Compound  Symmetry  Method  Remark  Surface energy [J/m2]
In3ZnNa2(11-2) surface  #8  DFT (r2SCAN)  perhaps lowered by a distortion  0.49
IrFe5(001) surface  #65  DFT (r2SCAN)  -  2.55
Ba2Si5N8(001) surface  #31  DFT (r2SCAN)  may be polar  2.02
AlGaN2(11-20) surface  #156  r2SCAN+rVV10  -  2.43